compound; symmetry; system; theory; remark; result
rhombohedral W-Co-Ni compound W4CoNi; R-3m; -; PET-OMat-S (machine-learned potential); -; "elastic constant C11 297.8 GPa; elastic constant C12 246.9 GPa; elastic constant C13 189.9 GPa; elastic constant C33 261.1 GPa; elastic constant C44 5.62 GPa"
rhombohedral Mg-Al compound MgAl; R-3m; under uniaxial strain of -2% in the [1-100] direction; PET-OMat-S (machine-learned potential); without LO-TO splitting; highest optical phonon frequency at Γ 287 cm⁻¹
hexagonal-diamond Ge; P63/mmc; -; GGA-PBEsol; -; lowest q = 0 optical phonon frequency ν_opt (minus sign if imaginary) 49.05 cm⁻¹
zinc-blende Si0.5Ge0.5; -; applied [110]–[001] shear of +1.12%; GGA-PBEsol; -; "energy difference ΔE with respect to the unstrained lattice 0.587 meV atom⁻¹; tangential stress 0.783 GPa"
rhombohedral cobalt nickel silicide CoNiSi4; R-3m; under uniaxial strain of +1.5% in the [0001] direction; r²SCAN; -; electronic DOS in a window of about ±0.2 eV centered on the Fermi energy 0.171 states/eV per atom
Ag2CuIn; P4/mmm; -; vdW-DF-C09; -; average volume per atom 16.8 A^3/atom
monoclinic Ge11Si; Cm; -; PET-OMAD-S (machine-learned potential); without LO-TO splitting; highest optical phonon frequency at Γ 374 cm⁻¹
Al7Te10; R32; -; PET-OMat-S (machine-learned potential); -; ΔEf -0.44 eV atom⁻¹